First-principles data

Q: What does optB88-vdW//r²SCAN+rVV10 give for the reaction Mo(CO)6 → Mo(CO)5* + CO* at a full inhibitor layer of hexanethiol (bound by HexSH → C6H13S* + ½ H2; 5.6 per nm²), less one molecule per cell, on clean TiN(100) (1.78 nm² cell) (remark: not checked against measurements; from a constrained structure, not a true saddle)?
A: The ETS relative to the separated reactants is 5.97 eV, the activation energy Ea referenced to the adsorbed state is 6.68 eV and the ΔE‡ shift of the TS level by the inhibitor (inhibited − uninhibited, best site on each) is 6.78 eV.

Task: estimate the HSE06-D3(BJ)//r²SCAN+rVV10 result for bis(cyclopentadienyl)dihydridomolybdenum adsorbed on a full inhibitor layer of acetic acid (bound by AcOH + OH* → C2H3O2* + H2O; 3.4 per nm²), less one molecule per cell, on a-SiO2 with an OH site density of 4.1 sites/nm² (1.45 nm² cell) (remark: not checked against measurements; one patch of a glass that a learned potential made; the slab has a lower form).
Answer: energy change on adsorption of the intact molecule (negative if bound) -0.69 eV

Q: What does ωB97M-V//r²SCAN+rVV10 give for the reaction [C3H4F3S]* + HfCl4 → Cl* + [C3H4F3S]HfCl3 at a full inhibitor layer of CF3C2H4SH (bound by CF3C2H4SH + OH* → C3H4SF3* + H2O; 3.3 per nm²), less one molecule per cell, on a-HfO2 with an OH site density of 6.7 sites/nm² (1.19 nm² cell) (remark: not checked against measurements; from a constrained structure, not a true saddle; one patch of a glass that a learned potential made; the constraint may raise the top; the products lie above the transition state)?
A: The ETS relative to the separated reactants is 0.00 eV.

Q: What does rev-vdW-DF2//r²SCAN+rVV10 give for the reaction Mo(CO)6 → Mo(CO)5* + CO* at a full inhibitor layer of trimethoxy(phenyl)silane (bound by SiPh(OMe)3 → SiC9H13O3* + ½ H2; 1.3 per nm²), less one molecule per cell, on bare W(110) (1.48 nm² cell) (remark: not checked against measurements)?
A: The energy of the adsorbed products relative to the separated reactants is -4.90 eV.

Q: What does optB88-vdW//r²SCAN+rVV10 give for the reaction MoO2(acac)2 → MoO2(acac)* + acac* (MoO2(acac)2 = bis(acetylacetonato)dioxomolybdenum) on bare ruthenium(0001) (1.57 nm² cell) (remark: r2SCAN+rVV10 missed its lab check on barriers; a bond of the adsorbed molecule is much longer than in the gas; a higher saddle may lie on the way; an unconfirmed saddle)?
A: The activation energy Ea referenced to the adsorbed state is 0.60 eV.

Q: What does HSE06-D3(BJ)//r²SCAN+rVV10 give for the reaction BuPO3H2* → BuPO3H2 at a full inhibitor layer of butylphosphonic acid (bound by BuPO3H2 + OH* → PC4H10O3* + H2O; 3.4 per nm²) on Mo native oxide, modeled as a-MoO3 with 4.1 OH/nm² (1.46 nm² cell) (remark: r2SCAN+rVV10 missed its lab check on layers' densities and losses; one patch of a glass that a learned potential made)?
A: The reaction energy including product desorption is 2.10 eV.

Q: What does transition-state theory on rev-vdW-DF2//r²SCAN+rVV10 give for the reaction Ru(EtCp)2 → C14H17Ru* + H* (by C-H scission; Ru(EtCp)2 = bis(ethylcyclopentadienyl)ruthenium) at a full inhibitor layer of 1,2,4-triazole (bound by triazole → C2H2N3* + ½ H2; 5.4 per nm²), less one molecule per cell, on bare copper(111) (1.48 nm² cell, gas at 10 Pa) (remark: not checked against measurements; an unconfirmed saddle; assumes that the H is carried off; the inhibitors move aside, over an unknown barrier; with estimated vibrations)?
A: The log₁₀ of the net reaction rate per surface site (s⁻¹) at 150 °C, side reactions ignored is -18.6, the log₁₀ of the net reaction rate per surface site (s⁻¹) at 250 °C, side reactions ignored is -15.2 and the log₁₀ of the net reaction rate per surface site (s⁻¹) at 350 °C, side reactions ignored is -12.8.

Task: estimate the r²SCAN+rVV10 result for the reaction [C2H5O]* + MoCl5 → Cl* + [C2H5O]MoCl4 at a full inhibitor layer of ethanol (bound by EtOH + OH* → C2H5O* + H2O; 4.5 per nm²), less one molecule per cell, on hydroxylated monoclinic ZrO2(-111), with 4.5 bridging OH per nm² (1.33 nm² cell) (remark: not checked against measurements).
Answer: ΔEr for non-interacting reactants going to non-interacting products -0.86 eV